With B2GP-PLYP-D3(BJ)//ωB97X-D3(BJ), we obtain for the gas-phase dissociative ionization e⁻ + Ru(EtCp)Et(CO) → RuEt(CO)⁺ (rearranged) + EtCp + 2 e⁻ (remark: not checked against measurements; a ground state's spin is unsure) a thermochemical threshold at 0 K of 11.44 eV.

Calculations on the gas-phase dissociative ionization e⁻ + GeCl2(OMe2) → GeCl2 + Me2O⁺ + 2 e⁻ with ωB97M-V//ωB97X-D3(BJ) (remark: not checked against measurements) yield a thermochemical threshold at 0 K of 10.42 eV.

Calculations on the gas-phase dissociative electron attachment e⁻ + WOCl4(OMe2) → WOCl3(OMe2)⁻ + Cl with B2GP-PLYP-D3(BJ)//ωB97X-D3(BJ) (remark: not checked against measurements; a ground state's spin is unsure) yield a thermochemical threshold at 0 K of 1.22 eV.

Calculations on the gas-phase DEA reaction ReH₃ + e⁻ → ReH₂ + H⁻ with ωB97M-V//ωB97X-D3(BJ) (remark: not checked against measurements; a ground state's spin is unsure) yield a thermochemical threshold at 0 K of 1.90 eV.

With PBE0-D3(BJ)//ωB97X-D3(BJ), we obtain for the reaction CuCl(OH)(g) + e⁻ → Cu(OH)⁺(g) + Cl(g) + 2e⁻ (remark: not checked against measurements) a thermochemical threshold at 0 K of 12.43 eV.

Calculations on the gas-phase dissociative ionization e⁻ + AlH3(NMe3) → AlH2(NMe3) + H⁺ + 2 e⁻ with ωB97M-V//ωB97X-D3(BJ) (remark: not checked against measurements) yield a thermochemical threshold at 0 K of 17.32 eV.

With B2GP-PLYP-D3(BJ)//ωB97X-D3(BJ), we obtain for the dissociative attachment process e + IrF₂Cl₂ → F + IrFCl₂⁻ in the gas phase (remark: not checked against measurements) a thermochemical threshold at 0 K of 0.04 eV.

Calculations on the gas-phase ion-pair formation e⁻ + ZnCl2(PMe3) → ZnCl2⁻ + PMe3⁺ + e⁻ with r2SCAN-D4//ωB97X-D3(BJ) (remark: not checked against measurements) yield a thermochemical threshold at 0 K of 7.45 eV.

Calculations on the gas-phase ion-pair formation e⁻ + NEtMe → CH3CH2NCH2⁺ + H⁻ + e⁻ (parent molecule: ethylmethylaminyl radical) with r2SCAN-D4//ωB97X-D3(BJ) (remark: not checked against measurements) yield a thermochemical threshold at 0 K of 9.55 eV.

With B2GP-PLYP-D3(BJ)//ωB97X-D3(BJ), we obtain for dissociative ionization of gaseous BH(NH₃) to BH⁺ + NH₃ + 2e⁻ by electron impact (remark: not checked against measurements; a ground state's spin is unsure) a thermochemical threshold at 0 K of 10.17 eV.

With B2GP-PLYP-D3(BJ)//ωB97X-D3(BJ), we obtain for the reaction WSF₂(g) + e⁻ → WF₂⁺(g) + S(g) + 2e⁻ (remark: not checked against measurements) a thermochemical threshold at 0 K of 14.05 eV.

Calculations on the gas-phase dissociative electron attachment e⁻ + IrO2(OH)2 → IrO2(OH)⁻ + OH with r2SCAN-D4//ωB97X-D3(BJ) (remark: not checked against measurements) yield a thermochemical threshold at 0 K of -0.18 eV.

Calculations on the reaction Mo(O)HCl(g) + e⁻ → MoOCl⁺(g) + H(g) + 2e⁻ with r2SCAN-D4//ωB97X-D3(BJ) (remark: not checked against measurements) yield a thermochemical threshold at 0 K of 11.24 eV.

Calculations on the reaction MoCl(CO)₅(g) + e⁻ → Mo(CO)₅⁺(g) + Cl(g) + 2e⁻ with PBE0-D3(BJ)//ωB97X-D3(BJ) (remark: not checked against measurements) yield a thermochemical threshold at 0 K of 10.87 eV.

Calculations on the gas-phase dissociative electron attachment e⁻ + HfCp(OMe)3 → Hf(OMe)3 + Cp⁻ with ωB97M-V//ωB97X-D3(BJ) (remark: not checked against measurements) yield a thermochemical threshold at 0 K of 2.44 eV.

Calculations on the gas-phase dissociative electron attachment e⁻ + HfCl(OH)2 → HfCl(OH)⁻ + OH with r2SCAN-D4//ωB97X-D3(BJ) (remark: not checked against measurements) yield a thermochemical threshold at 0 K of 4.96 eV.

Calculations on the gas-phase dissociative ionization e⁻ + InH2(NiPr2) → InH2 + NiPr2⁺ (rearranged) + 2 e⁻ with B2GP-PLYP-D3(BJ)//ωB97X-D3(BJ) (remark: not checked against measurements) yield a thermochemical threshold at 0 K of 7.83 eV.

Calculations on the gas-phase dissociative electron attachment e⁻ + GeH3Ph → GeH2Ph⁻ + H with ωB97M-V//ωB97X-D3(BJ) (remark: not checked against measurements) yield a thermochemical threshold at 0 K of 1.74 eV.

With r2SCAN-D4//ωB97X-D3(BJ), we obtain for the reaction ZrCl₃Br(g) + e⁻ → ZrCl₂Br⁺(g) + Cl(g) + 2e⁻ (remark: not checked against measurements) a thermochemical threshold at 0 K of 12.65 eV.

With PBE0-D3(BJ)//ωB97X-D3(BJ), we obtain for the OH⁺ + Sc(OH) + 2e⁻ fragmentation channel of gas-phase Sc(OH)₂ under electron impact (remark: not checked against measurements) a thermochemical threshold at 0 K of 18.10 eV.

With r2SCAN-D4//ωB97X-D3(BJ), we obtain for the gas-phase dissociative ionization e⁻ + PhOMe → Ph⁺ + OCH3 + 2 e⁻ (parent molecule: anisole) a thermochemical threshold at 0 K of 12.22 eV.

Calculations on dissociative ionization of gaseous CH₃CF=CH₂ to CH₂CFCH₂⁺ + H + 2e⁻ by electron impact (parent molecule: 2-fluoropropene) with ωB97M-V//ωB97X-D3(BJ) yield a thermochemical threshold at 0 K of 12.25 eV.

With PBE0-D3(BJ)//ωB97X-D3(BJ), we obtain for electron-impact ion-pair formation from gas-phase InBr₃(CO) giving InBr₂(CO)⁺ and Br⁻ (remark: not checked against measurements) a thermochemical threshold at 0 K of 7.43 eV.

Calculations on the gas-phase dissociative electron attachment e⁻ + WF6(PMe3) → WF5(PMe3) + F⁻ with B2GP-PLYP-D3(BJ)//ωB97X-D3(BJ) (remark: not checked against measurements) yield a thermochemical threshold at 0 K of 0.60 eV.

Calculations on the gas-phase ion-pair formation e⁻ + SiOF(OH) → SiF(OH)⁺ + O⁻ + e⁻ with ωB97M-V//ωB97X-D3(BJ) (remark: not checked against measurements) yield a thermochemical threshold at 0 K of 13.80 eV.

With PBE0-D3(BJ)//ωB97X-D3(BJ), we obtain for the gas-phase dissociative ionization e⁻ + SiBr(NMe2)3 → SiBr(NMe2)2⁺ + NMe2 + 2 e⁻ (remark: not checked against measurements) a thermochemical threshold at 0 K of 9.80 eV.

Calculations on electron-attachment-induced dissociation of gaseous SnCl₄(py) into SnCl₃(py) and a free Cl⁻ ion (py: pyridine) with B2GP-PLYP-D3(BJ)//ωB97X-D3(BJ) (remark: not checked against measurements) yield a thermochemical threshold at 0 K of -0.20 eV.

Calculations on the gas-phase DEA reaction CCl₂BrI + e⁻ → CCl₂I + Br⁻ with CCSD(T)//ωB97X-D3(BJ) (remark: not checked against measurements) yield a thermochemical threshold at 0 K of -1.04 eV.

With ωB97M-V//ωB97X-D3(BJ), we obtain for dissociative ionization of gaseous NFBr into NF + Br⁺ + 2 e⁻ by electron impact (remark: not checked against measurements) a thermochemical threshold at 0 K of 13.12 eV.

With r2SCAN-D4//ωB97X-D3(BJ), we obtain for electron-impact polar dissociation of CaO gas to O⁻ + Ca⁺ (remark: not checked against measurements) a thermochemical threshold at 0 K of 9.05 eV.

With PBE0-D3(BJ)//ωB97X-D3(BJ), we obtain for the gas-phase dissociative ionization e⁻ + Si(OMe)3(O2CH) → Si(OMe)3⁺ + O2CH + 2 e⁻ (remark: not checked against measurements) a thermochemical threshold at 0 K of 11.38 eV.

With ωB97M-V//ωB97X-D3(BJ), we obtain for the gas-phase dissociative electron attachment e⁻ + Ru(PhEt)(chd) → Ru(chd)⁻ + PhEt (PhEt: ethylbenzene, chd: 1,3-cyclohexadiene) (remark: not checked against measurements) a thermochemical threshold at 0 K of 2.88 eV.